Calculated properties

optB88-vdW//r²SCAN+rVV10 gives the reaction [C6H6N]* + AlMe2(OiPr) → Me* + [C6H6N]AlMe(OiPr) (AlMe2(OiPr) = isopropoxodimethylaluminium) at a full inhibitor layer of aniline (bound by aniline + OH* → C6H6N* + H2O; 4.5 per nm²) on amorphous Al2O3 with 7.2 OH/nm² (1.11 nm² of surface per supercell) (remark: not checked against measurements; a higher saddle may lie on the way; an unconfirmed saddle; one patch of a glass that a learned potential made; the slab has a lower form) a transition-state energy relative to the separated reactants of 2.27 eV and a barrier height measured from the adsorbed state of 2.97 eV.
ωB97M-V//ωB97X-D3(BJ) gives gaseous FeO(OH)2 (name: dihydroxooxoiron) a change in anion energy upon geometry optimization from the neutral structure of -0.47 eV.
r²SCAN ΔSCF predicts that the Ge_Si–N_Si center in Si (charge -1, atom: N with 3 Si at 1.83 Å, part of the defect) (remark: such values missed their lab check; one k-point can split like atoms by about 0.3 eV) has a N 1s core-level binding energy shift relative to substitutional N on the Si site in charge state -1 of 0.00 eV, an initial-state contribution to the N 1s core-level shift relative to substitutional N on the Si site in charge state -1 of 0.00 eV and a final-state contribution to the N 1s core-level shift relative to N on the Si site in charge state -1 of 0.00 eV.
transition-state theory on rev-vdW-DF2//r²SCAN+rVV10 gives the reaction MoOCl4 → MoOCl3* + Cl* at a full inhibitor layer of butylphosphonic acid (bound by BuPO3H2 → PC4H10O3* + ½ H2; 5.4 per nm²), less one molecule per cell, on W (110), bare (lateral cell area 1.48 nm², under 10 Pa of gas) (remark: not checked against measurements; each molecule is taken to wait as the bound ion; the adsorbed precursor is ionized, so this holds only at about one per cell; the inhibitors move aside, over an unknown barrier; the reference layer relaxed to a lower form; with estimated vibrations) an Arrhenius activation energy for reaction from the adsorbed state (400 °C) of 1.20 eV, a log10(k/s⁻¹) from the adsorbed state at 400 °C of 2.8 and a log10 of the site-normalised forward rate (s⁻¹) at 400 °C, reverse step neglected of 2.8.
DFT (PBEsol) gives t-phase (P42/nmc) ZrO2 with an uncompensated O-vacancy concentration of 3.12% of O sites (sharing the in-plane lattice of the polar phase's (111) film at 0% biaxial strain, in the orientation where its own energy is lowest, Zr32O62 computational cell) (remark: not checked against measurements) a shortest lattice parameter of the pseudocubic cell of 5.063 Å, a middle pseudocubic lattice parameter of 5.064 Å and a pseudocubic long-axis length of 5.181 Å.
r²SCAN+rVV10 + spin-orbit coupling gives substitutional Ge on the Se site in a freestanding puckered GeSe monolayer (remark: the same atoms are lower as another defect; such values missed their lab check) a (+1/0) defect level above the top of the valence band of -0.19 eV, a donor ionization energy (+1/0) of 1.76 eV, an ε(+1/0) − E_vac of -5.16 eV, an acceptor ionization energy (0/-1) of 1.03 eV, a (0/-1) defect level below the bottom of the conduction band of 0.54 eV and an ε(0/-1) − E_vac of -3.94 eV.
DFT (r2SCAN) predicts that an O atom (bonded to 2 Ga and 1 Zn; 3.01 Å from the defect) at interstitial H (charge -1; as H on metal; nearest metals Zn at 1.7 Å, Zn at 1.8 Å, Ga at 2.5 Å, Zn at 3.1 Å and Ga at 3.3 Å) in amorphous oxide of Ga and Zn in the atomic ratio 1:1 (remark: such values missed their lab check; a learned potential made the glass; usually not the lowest form at this charge) has a ¹⁷O quadrupolar coupling constant C_Q of 5.85 MHz and an EFG tensor asymmetry of 0.29.
r²SCAN+rVV10 gives the etch step (*O)3Ti(OH) + HF(g) → (*O)3TiF + H2O(g) (HF replacing OH; Ti in place of the reacting Si atom) on α-cristobalite SiO2(101) with 4.9 single silanols per nm² (1.63 nm² cell) (remark: not checked against measurements) a net energy change from isolated reactants to isolated products of -0.40 eV, a ΔE (separated reactants → adsorbed products) of -1.13 eV and an energy required to desorb the volatile reaction product of 0.73 eV.
r²SCAN molecular dynamics gives one impact of a neutral 14.3 eV Xe atom on clean (111)-oriented platinum surface (incidence angle 45° from the surface normal, impact parameters 1.34 and 1.03 Å to two top-layer Pt atoms, slab at 0 K, depth measured from the topmost host atom, positive inward) (remark: one trajectory, not a mean) a ΔE_pot at 296.4 fs of 3.07 eV.
ωB97M-V//r²SCAN+rVV10 predicts that GaEt3 adsorbed on hydroxylated monoclinic HfO2(-111), with 2.3 terminal OH and 2.3 bridging OH per nm² (intact molecule, surface coverage 0.76 nm^-2) (remark: not checked against measurements) has a binding energy to the surface (negative if bound) of -1.63 eV.
DFT (r2SCAN) gives a Ga atom (bonded to 4 O; 3.27 Å from the defect) at an O vacancy holding one H (charge +1; as H on metal; the missing O was bonded to 3 In and 1 Zn; nearest metals Zn at 1.8 Å, In at 2.2 Å, In at 2.3 Å, In at 2.5 Å and Zn at 3.0 Å) in amorphous form of InGaZnO4 (remark: such values missed their lab check; a learned potential made the glass) a ⁷¹Ga QCC (C_Q) of -19.7 MHz and an EFG tensor asymmetry of 0.32.
RPBE on rescaled rev-vdW-DF2 geometries gives one Mg atom filling a single Ni vacancy 0.3 Å beneath the Ni/Si-terminated (111) facet of NiSi (axis convention b < a < c, Mg relaxes away from the substitutional site) (remark: the same calculation in rev-vdW-DF2 missed its lab check on pure metals) a reaction energy for substituting Mg for Ni, consuming solid Mg and forming ferromagnetic solid Ni of 0.73 eV and an energy of segregation from the corresponding site 4.0 Å deep to this site (negative if favorable) of -1.69 eV.
PBE0-D3(BJ)//ωB97X-D3(BJ) gives the gas-phase dissociative ionization e⁻ + Ta(vinyl)Cl4 → Ta(vinyl)Cl3 + Cl⁺ + 2 e⁻ (remark: not checked against measurements) a thermodynamic threshold energy at 0 K of 16.70 eV.
hybrid DFT (HSE06) gives a Si atom (bonded to 1 O at 1.64 Å, 2 N at 1.76 Å and 1 C at 1.87 Å; 0.8 Å into the 4H-SiC from the interface) in a stack of SiO2/4H-SiC(11-20) structure after nitridation (remark: one small model of the interface) a ground-state intrinsic atomic orbital (IAO) charge on the silicon atom of 1.47 e.
optB88-vdW//rev-vdW-DF2 predicts that SiCl2 on the (111) surface of rhodium (remark: the same calculation in rev-vdW-DF2 missed its lab check on binding energies) has a Gibbs adsorption energy within the harmonic approximation at 200 °C and 10 Pa of -2.04 eV, a Gibbs adsorption energy within the harmonic approximation at 300 °C and 10 Pa of -1.78 eV and a Gibbs adsorption energy within the harmonic approximation at 400 °C and 10 Pa of -1.53 eV.
PW6B95-D3(BJ)//ωB97X-D3(BJ) predicts that the gas-phase reaction Ru(chd)(CO)2 + SiH3OH → RuH(OSiH3)(chd)(CO)2 (second reactant: a molecular model of a lone silanol, in its smallest model; surface modeled: silica; chd: 1,3-cyclohexadiene) (remark: not checked against measurements) has an activation enthalpy ΔH‡ at 298 K for the singlet pathway from isolated reactants of 83.9 kJ/mol.
r²SCAN ΔSCF predicts that a N_B center in h-BN (at the measured lattice, charge 0, atom: N with 3 B at 1.44 Å, 3.0 Å from the defect) (remark: such values missed their lab check) has a ΔBE(N 1s) vs. defect-free bulk of -0.17 eV, an initial-state component of the nitrogen 1s XPS chemical shift, referenced to the defect-free host of -0.17 eV and a ΔEB(N 1s) due to final-state effects (vs. the pristine host) of 0.00 eV.
DFT (r2SCAN) predicts that an O atom (bonded to 2 In, 1 Ga and 1 Zn; 2.90 Å from the defect) at an O vacancy (charge 0; the missing O was bonded to 2 In and 1 Ga; nearest metals Ga at 1.6 Å, In at 1.9 Å, In at 2.6 Å, Zn at 2.7 Å and Zn at 2.9 Å) in a-InGaZnO (In:Ga:Zn = 2:1:1) (remark: not checked against measurements; a learned potential made the glass; with the core hole its sign may differ) has a ΔEB(O 1s, initial state) with respect to the pristine-film O average of 0.68 eV and an O 1s BE shift (initial state only, same atom, defective minus pristine) of 0.14 eV.
HSE06 on r²SCAN geometries gives a Zn atom (bonded to 5 O; to 4 O without the defect; 3.45 Å from the defect) at an O vacancy holding one H (charge -1; as H on metal; the missing O was bonded to 3 In and 1 Zn; nearest metals In at 1.7 Å, In at 2.3 Å, In at 2.5 Å, In at 2.5 Å and Zn at 3.5 Å) in amorphous oxide of In and Zn in the atomic ratio 1:1 (remark: such values missed their lab check; a learned potential made the glass; it may ionize in a larger cell; metals trap two of the electrons, and in HSE06 such forms are almost never as stable as charge +1) a zinc-67 quadrupolar coupling C_Q of -8.9 MHz.
r²SCAN-D4//ωB97X-D3(BJ) gives Br⁻ production by DEA to gas-phase InHBr2 with InHBr as the neutral fragment (remark: not checked against measurements) a thermodynamic threshold energy at 0 K of 0.04 eV.
transition-state theory on HSE06-D3(BJ)//r²SCAN+rVV10 predicts that the ligand transfer F* + SiCl3(CH3) → Cl* + SiFCl2(CH3), which hands Cl to the added Al atom (originally bonded to 5 F) on α-AlF3(01-12) with a single AlF3 ad-unit (periodic surface cell, 1.92 nm² in area) (remark: r2SCAN+rVV10 missed its lab check on barriers; a lower path may exist; the barrier may be largely the molecule's release from another site) has a log10 of the gas-surface reaction rate per open site in s⁻¹ at 1 Torr and 150 °C, gas phase as the initial state of -10.5, a log10 of the gas-surface reaction rate per open site in s⁻¹ at 1 Torr and 250 °C, gas phase as the initial state of -8.4, a log10 of the gas-surface reaction rate per open site in s⁻¹ at 1 Torr and 350 °C, gas phase as the initial state of -7.0, a log10 k (k in s⁻¹) at 150 °C, starting from the adsorbed state of -6.7, a log10 k (k in s⁻¹) at 250 °C, starting from the adsorbed state of -3.1 and a log10 k (k in s⁻¹) at 350 °C, starting from the adsorbed state of -0.7.
DFT (r2SCAN) gives an O atom (neighbours In at 2.08 Å (which has 4 O), In at 2.10 Å (6 O), In at 2.12 Å (6 O); 3.67 Å from the defect) at interstitial H (charge -1; as H on metal; nearest metals In at 1.8 Å, Zn at 1.8 Å, In at 3.0 Å, Zn at 3.1 Å and Zn at 3.2 Å) in amorphous In-Ga-Zn oxide (In:Ga:Zn = 2:1:2) (remark: not checked against measurements; a learned potential made the glass; usually not the lowest form at this charge; without the cell's charged background, about 0.2 eV higher per unit of positive charge; with the core hole its sign may differ) a ΔEB(O 1s, initial state) with respect to the pristine-film O average of -0.55 eV and an O 1s BE shift (initial state only, same atom, defective minus pristine) of -0.62 eV.
PW6B95-D3(BJ)//ωB97X-D3(BJ) predicts that the gas-phase ligand-exchange reaction Nb(CH3O)5 + Si2H6 → NbH(CH3O)4 + CH3OSiH2SiH3 (remark: not checked against measurements) has a heat of reaction ΔH at 298 K of 39.4 kJ/mol.
r²SCAN+rVV10 gives one Mo atom on free-standing monolayer 1T-TiS2 with two S vacancies, one in each face and as close as they can be (remark: not checked against measurements; the empty opening is metastable; a trap on the path costs more to leave; assumes that the spin changes freely) an energy barrier for passing through the monolayer from the landing site of 1.13 eV.
hybrid DFT (HSE06) gives GaN (wurtzite), Ca content 8.33% and Sn content 8.33% of cation sites (zero stress, one Ga40Ca4Sn4N48 special quasirandom structure (SQS), single-domain) (remark: not checked against measurements) a stress-form piezoelectric constant (e33) of 1.01 C/m², a stress-form piezoelectric constant (e31) of -0.44 C/m², a stress-form piezoelectric constant (e15) of -0.33 C/m² and an effective piezoelectric stress coefficient e31,f of a clamped film of -0.76 C/m².
harmonic transition-state theory on r²SCAN+rVV10//rev-vdW-DF2 gives the surface reaction Ru(cyclo[CCH2CH2CHCHCH2CH2CH])_ads → Ru_ads + cyclo[CCH2CH2CHCHCH2CH2CH]_ads on Ru(0001) (remark: the same calculation in rev-vdW-DF2 missed its lab check on barriers; only an estimate, as no saddle converged) a base-10 logarithm of the forward reaction rate constant in s⁻¹ at 200 °C of 2.8, a base-10 logarithm of the forward reaction rate constant in s⁻¹ at 300 °C of 4.6, a base-10 logarithm of the forward reaction rate constant in s⁻¹ at 400 °C of 5.8 and a log10 of the backward rate constant in site⁻¹ s⁻¹ at 300 °C and unit coverages of 2.7.
RPBE//rev-vdW-DF2 predicts that B–C bond cleavage (BC* → B* + C*) on the Si termination of CoSi2(111) has an ETS − EIS, with the adsorbed reactant as initial state of 1.53 eV.
LAK on r²SCAN geometries gives an O atom (bonded to 4 In at 2.19 to 2.25 Å) in amorphous In-Ga-Zn oxide (In:Ga:Zn = 10:1:1) (defect-free, quenched sample 4) (remark: such values missed their lab check; a learned potential made the glass) a ¹⁷O quadrupolar coupling constant C_Q of -1.80 MHz.
HISS + transition-state theory with a kT/h prefactor gives an N vacancy near the interface of Si3N4 on Si(001) (2.1 Å into the amorphous Si3N4 from interface 1, total charge +1, reaction: among the atoms of the N vacancy + H2, a step that breaks Si-Si and H-H and forms Si-H and Si-H) (remark: one path at one site in one model; a more direct path may be much lower; not checked against measurements) a log₁₀ of the forward reaction rate (s⁻¹) including zero-point energy at 125 °C of -1.7, a log₁₀ of the forward reaction rate (s⁻¹) including zero-point energy at 400 °C of 4.5, a common logarithm of the zero-point-corrected back-reaction rate in s⁻¹ at 125 °C of -19.0 and a common logarithm of the zero-point-corrected back-reaction rate in s⁻¹ at 400 °C of -5.8.
DFT (r2SCAN) predicts that polar orthorhombic (Pca21) HfO2 with N on 3.12% of the anion sites and compensating vacancies on 1.56% of the O sites (relaxed lattice, Hf32O61N2 simulation cell) (remark: not checked against measurements) has a mean optical dielectric constant of 4.78.
r²SCAN+rVV10 gives one Al adatom on free-standing monolayer 1H-MoS2 with two S vacancies, one per face at the closest possible separation, under 4% biaxial tensile strain (at the energy maximum along the penetration reaction coordinate) a vertical distance from the sheet midplane of 0.00 Å, a Bader partial charge of aluminum of 1.30 e, an atomic moment of aluminum by Hirshfeld analysis of 0.07 μB, a total magnetic moment of 1 μB, a minimum Al–Mo separation of 2.43 Å and an E_def of the sheet of 2.12 eV.
hybrid DFT (HSE06) predicts that interstitial H near the interface of amorphous HfO2 on amorphous In3GaZn2O8 (0.6 Å into the amorphous HfO2 from interface 1, bonded to 1 O at charge +1, bonded to 2 Hf + 1 Zn at charge -1) (remark: one site in one model) has a net spin magnetic moment in charge state 0 of 1 μB, a closest-neighbor bond length of the H atom, to Hf, charge state 0 of 2.475 Å, a net atomic charge on the H atom from IAO population analysis, charge state 0 of -0.06 e and a largest local magnetic moment by Hirshfeld analysis, on H, charge state 0 of 0.36 μB.